DD-PBE0 on HSE06 geometries gives Cu substituting for In (Cu_In) in cubic In2O3 (charge -1, spin 1/2, on the In site with 6 O at a mean 2.19 Å, about C2 symmetry, nucleus: In with 6 O at 2.13 to 2.27 Å, 3.41 Å from the atom with the most spin, mean of 2 alike) (remark: the isotropic part lacks core polarization) a ¹¹⁵In isotropic hyperfine constant of -10.4 MHz and a b(¹¹⁵In) (A∥ = a + 2b) of 0.25 MHz. HSE06-D3//r²SCAN+rVV10 gives H2S/hydroxylated m-ZrO2(-111), bridging OH density 4.5 nm⁻² (coverage 0.75 per nm², reacted: split into SH (on Zr) and H (on O), 1 S-H bond opened) (remark: not checked against measurements; other products may be lower) a reactive adsorption energy relative to the gas-phase molecule (negative = exothermic) of -1.36 eV. B3LYP-D4/C-PCM gives the second transition state in the aqueous cleavage of the As-O bond of As(OH)2-OAs(OH)2 (a cluster model of the native oxide of a III-V compound of As) by acid hydrolysis with H3O⁺ (3 further explicit waters, etchant at 1 mol/L, associative path; at this point: As-O breaks and H transfer) an internuclear distance of the scissile As–O bond to the leaving group of 2.702 Å and an imaginary frequency magnitude of 628 cm⁻¹. ωB97M-V//ωB97X-D3(BJ) gives gaseous BCl(OH)⁻ (in loosely held pieces, anion of: chloro(hydroxo)boron) a spin multiplicity of the ground state of 1. PBEsol on r²SCAN+rVV10 geometries predicts that an unsupported (001) nanosheet comprising 6 cationic layers of orthorhombic Pca21-HfO2 (polar axis along c, under -3% biaxial strain, clean surfaces labeled by the as-cut polarization) (remark: not checked against measurements; the film left that phase as it relaxed, and what it became depends on the search) has a (E_slab − N·E_bulk)/(2A), with E_bulk at the same strain as the slab of 1.517 J m⁻², an E_rel (ref. bulk m-phase, P21/c, at zero strain) of 546.1 meV per cation and a difference in vacuum energy level, positively poled face minus negatively poled face of -0.01 eV. LAK on r²SCAN geometries gives an O atom (bonded to 2 In and 1 Zn; 2.83 Å from the defect) at an O vacancy holding one H (charge +1; as H on metal; the missing O was bonded to 2 In and 1 Zn; nearest metals Zn at 1.8 Å, In at 2.0 Å, In at 2.3 Å, In at 3.3 Å and Zn at 3.5 Å) in non-crystalline In–Ga–Zn oxide with [In]:[Ga]:[Zn] = 2:1:3 (remark: such values missed their lab check; a learned potential made the glass) a nuclear quadrupole coupling constant C_Q of ¹⁷O of 4.99 MHz. DFT-r2SCAN predicts that an O atom (bonded to 3 In and 1 Zn; 2.86 Å from the defect) at an O vacancy holding one H (charge -1; as H on metal; the missing O was bonded to 2 In and 1 Ga; nearest metals Ga at 1.7 Å, In at 2.6 Å, Ga at 3.2 Å, Zn at 3.3 Å and In at 3.5 Å) in underdense amorphous InGaZnO4 of density 4.75 g/cm³ (remark: not checked against measurements; a learned potential made the glass; it may ionize in a larger cell; metals trap two of the electrons, and in HSE06 such forms are almost never as stable as charge +1; without the cell's charged background, about 0.2 eV higher per unit of positive charge; with the core hole its sign may differ) has an initial-state oxygen 1s core-electron binding energy minus its mean value in the film without defects of 0.24 eV and a defect-induced initial-state shift in the O 1s binding energy of the same atom of 0.19 eV. DFT-PBEsol gives rutile TiO2 with 1 Hf for Ti in 8 formula units ((101) film clamped to the lattice of MoO2, space group P1, the ideal rutile cell's axes, single domain at 0 K and fixed strain) (remark: the same calculation in r2SCAN+rVV10 missed its lab check; for one orientation of the dopants; the cell is polar, so this may be a frozen ferroelectric's response; undoped rutile TiO2 comes out much too soft) a directionally averaged static relative permittivity εr of 129, a static out-of-plane permittivity of 158, a static relative permittivity along the a axis of 88.0, a static dielectric tensor component εbb of 115 and a static permittivity parallel to the c axis of 185. r²SCAN+rVV10 predicts that the reaction [CH3O3S]* + Ru(tmm)(CO)3 → [CH3O3S]Ru(tmm)(CO)2* + CO (Ru(tmm)(CO)3 = tricarbonyl(trimethylenemethane)ruthenium) at a full inhibitor layer of methanesulfonic acid (bound by MeSO3H + OH* → CH3SO3* + H2O; 0.7 per nm²) on methylated amorphous SiO2 (a model of SiOCH), with 2.8 Si-CH3 and 1.4 OH per nm² (1.45 nm² cell) (remark: an unconfirmed saddle; one patch of a glass that a learned potential made; the slab may have a lower form) has a Bader charge of the reacting O atom at the transition state of -1.38 e, a Bader charge of the reacting Ru atom at the transition state of 0.87 e and a Bader charge of the reacting C atom at the transition state of 1.14 e. B3LYP-D4/C-PCM gives the first intermediate in the aqueous cleavage of the Si-N bond of Si(NHSiH3)2F-NHSiH3 (a cluster model of silicon nitride) by HF with HCl (3 further explicit waters, etchant at 1 mol/L, its parts already together, associative path; at this point: adduct) an internuclear distance of the scissile Si–N bond to the leaving group of 1.876 Å. DD-PBE0 on HSE06 geometries predicts that the vacancy-Sn pair (V_Zn–Sn_Zn) in ZnO (charge +1, spin 1/2, about C1 symmetry, nucleus: Sn with 5 O at 1.92 to 2.28 Å, part of the defect, 4.41 Å from the atom with the most spin) (remark: the isotropic part lacks core polarization) has an a_iso(¹¹⁹Sn) of 4.26 MHz and a ¹¹⁹Sn dipolar hyperfine coupling T (A∥ = a_iso + 2T) of -0.30 MHz. HSE06-D3(BJ)//r²SCAN+rVV10 gives the reaction Si-H* + Hacac → Si-acac* + H2 (Hacac = acetylacetone (enol)) on Si(100) (2×1) reconstructed surface with every dimer atom capped by one H (A = 1.18 nm² per cell) (remark: r2SCAN+rVV10 missed its lab check on barriers; a higher saddle may lie on the way) an activation barrier from the adsorbed state of 1.38 eV and an ETS relative to the separated reactants of 0.95 eV. ωB97M(2)//PBE0-D3(BJ) predicts that the gas-phase reaction MoCl5 + HF → MoFCl4 + HCl (remark: not checked against measurements) has a reaction enthalpy ΔHr at T = 298 K of -8.9 kJ/mol. ωB97M-V without VV10//ωB97X-D3(BJ) gives gaseous SnMe2Et (name: ethyldimethyltin) (remark: not checked against measurements) an isotropic static electronic polarizability of 14.7 Å^3. DFT-r2SCAN gives an In atom (bonded to 4 O; 3.72 Å from the defect) at an O vacancy (charge 0; the missing O was bonded to 3 In; nearest metals In at 1.9 Å, In at 2.5 Å, In at 2.5 Å, In at 3.1 Å and In at 3.3 Å) in indium zinc oxide (amorphous, 5 In per 1 Zn) (remark: not checked against measurements; a learned potential made the glass; it may ionize in a larger cell; with the core hole its sign may differ) an initial-state indium 1s core-electron binding energy minus its mean value in the film without defects of -0.39 eV and a defect-induced initial-state shift in the In 1s binding energy of the same atom of -0.22 eV. DFT-PBEsol predicts that TiSb2 in I4/mcm (r2SCAN structure) has a vF (Fermi-surface average) of 3.45 ×10⁵ m/s. harmonic transition-state theory on RPBE//rev-vdW-DF2 predicts that the reaction CH2CHC(O)CHCHCCH* + O* → CHCHC(O)CHCHCCH* + OH* on Mo(110) has a log₁₀(k1/s⁻¹), forward step, per site with θ = 1 for each adsorbed reactant, T = 200 °C of -2.2, a log₁₀(k1/s⁻¹), forward step, per site with θ = 1 for each adsorbed reactant, T = 300 °C of 0.4, a log₁₀(k1/s⁻¹), forward step, per site with θ = 1 for each adsorbed reactant, T = 400 °C of 2.3 and a log10 of the reverse rate constant in s⁻¹ at 300 °C, per site at unit coverages of 5.3. rev-vdW-DF2 gives the cyclo-C(CHCH)CHCHCHCHCH adsorption structure on Ru(10-11) a Bader net charge Q_ads of -0.80 e, a work function shift on adsorption at 1 adsorbate per 0.93 nm² of -0.98 eV and a highest harmonic wavenumber of the adsorbate of 3085 cm⁻¹. DFT-HSE06 predicts that an O vacancy near the SiO2/Si(001) interface (model 2) (1.4 Å into the Si from interface 1, total charge 0, reaction: Si-Si + NH3 → Si-NH2 + H-Si) (remark: one path at one site in one model; the bonds that change differ from those named; may include a change elsewhere in the stack; not checked against measurements) has a forward activation energy of 1.31 eV, an Ea,rev of 0.84 eV and an EFS − EIS of 0.47 eV. optB88-vdW//rev-vdW-DF2 predicts that Ir(C2H5)F5(a) → IrF5(a) + C2H5(a) on the iridium (111) surface (remark: the same calculation in rev-vdW-DF2 missed its lab check; only an estimate, as no saddle converged) has a reaction barrier measured from the adsorbed reactant of 1.55 eV. r²SCAN+rVV10//rev-vdW-DF2 predicts that the elementary step Ni(CO)* + * → Ni* + CO* on NiSi(111) (Ni/Si termination) (remark: the same calculation in rev-vdW-DF2 missed its lab check) has a reaction barrier measured from the adsorbed reactant of 1.48 eV. PBE0-D3(BJ)//ωB97X-D3(BJ) gives the gas-phase dissociative ionization e⁻ + Mo(CO)5(PF3) → Mo(CO)5 + PF3⁺ + 2 e⁻ (remark: not checked against measurements) a thermodynamic threshold energy at 0 K of 12.83 eV. DFT-PBEsol predicts that (Ga, Nb) co-doped monoclinic ZrO2 (P21/c) with 12.5% Ga and 12.5% Nb on the cation sites (zero pressure, one Zr24Ga4Nb4O64 SQS) (remark: not checked against measurements) has a mean optical dielectric constant of 5.46. scalar-relativistic r²SCAN predicts that an isolated pair of neutral Ca and Hf atoms (lowest electronic state found, the interaction energy over the bare nuclei's repulsion) (remark: not checked against measurements; lacks spin-orbit coupling, which matters here) has an interatomic screening function at 1.6 Å separation of 0.000904, an interatomic screening function at 1.8 Å separation of 0.000445, an interatomic screening function at 2 Å separation of 0.000202, an interatomic screening function at 2.2 Å separation of 7.77e-05, an interatomic screening function at 2.4 Å separation of 5e-06 and an interatomic screening function at 2.6 Å separation of -5e-05.